## rhombohedral indium gallium telluride (InGaTe2) [R3m, No. 160]
PBE+D3(BJ) results
mean atomic volume: 32.3 Å3/atom

## BiSbI6, two-dimensional (2D) nanosheet, +2% uniaxial strain along a shortest lattice vector
r2SCAN results
ionization energy: 6.58 eV

## PbTi2GeO6 [P4mm]
rev-vdW-DF2 results
formation energy per atom: -2.45 eV/atom

## hexagonal SiO2 [P6222, No. 180], +0.5% biaxial strain in the (0001) plane
non-SCC DFTB (tight binding) results
energy difference ΔE with respect to the unstrained lattice: 0.282 meV atom⁻¹
mean in-plane normal stress in the tension-positive convention: 0.694 GPa